Calculated properties

Within PBE, NbPS (001) (#71) (17.8 Å thick film) is found to have a work function Φ of 5.2 eV.
Within PBEsol, TiSnO4 (Cmmm) is found to have a formation energy per atom of -2.4 eV per atom.
SrPtAs (11-20) (#194) (4.2 Å thick film) was studied in LDA, where its average distance from each atom to its closest neighbor equals 2.586 Å, its vertical distance between the film's topmost and bottommost nuclei equals 3.052 Å and its shortest interatomic distance d_min equals 2.379 Å.
A (100)-oriented film of titanium monosilicide (approx. thickness 10 Å, V instead of the outermost Si) was studied in PBEsol, where its out-of-plane distance between the outermost atoms equals 8.126 Å.
Within PBE+D3(BJ), In3AlGa2N6 (#8) is found to have a formation energy per atom of -0.5 eV per atom.
ScIn2AlN4 (#25) was studied in PBE, where its lattice constant a equals 3.178 Å, its b lattice parameter equals 4.556 Å, its c-axis lattice parameter equals 6.399 Å, its density equals 6.408 g/cm³, its average distance from each atom to its closest neighbor equals 2.184 Å and its mean interatomic distance between scandium and its 6 nearest neighbouring atoms equals 2.238 Å.
Within PBE, ScGa2AlN4 (P-42m) is found to have a lattice constant a of 4.622 Å and a c-axis lattice parameter of 4.557 Å.
The V_Sn^{×} defect in SnGe2SeTe2 (#156) (supercell size: 24 atoms, reference: pure elements) was studied in PET-OMat-S (machine-learned potential), where its formation energy equals 0.8 eV.
Sn3S2Se4 (#12) was studied in PBE (remark: doubtful: it includes the strain energy of another functional's geometry), where its formation energy per atom equals -0.3 eV per atom.
Within PBE, the Pb_Li defect (site 1 of 2) in Li2TaNbO6 (#146) (1 of 8 replaced) is found to have a total magnetization of the cell of 1 μ_B and a largest local magnetic moment (spin contribution) of 0.218 μ_B.
The Te_i^{×} defect in W3MoSe7Te (#156) (supercell size: 36 atoms, reference: pure elements) was studied in rev-vdW-DF2 (remark: doubtful: the cells may differ in a second way, such as a distortion that only some of them made, so their differences needn't come from the stated change), where its formation energy equals 2.5 eV.
The (11-20) surface of CdZnO2 (R3m) (6.7 Å film) was studied in PBEsol, where its surface energy σ equals 0.7 J/m^2.